Q: What does r2SCAN give for BaSrIn2O6 (Fm-3m) (remark: doubtful: the cell and its end members may not have kept one structure)?
A: The mixing energy relative to BaInO3 and SrInO3 in the Pm-3m structure is 3.824 meV atom⁻¹.